Crystal	Space group	Theory	Volume [Å³ per atom]
MnCrS₄	P2/m	r²SCAN+rVV10	18.2